DFT results

compound, symmetry, theory, calculated least direct gap [eV], calculated band gap with spin-orbit coupling [eV]
monoclinic PuTl2O2Cl4, "C2/m, No. 12", r2SCAN+U, 1.55, 1.51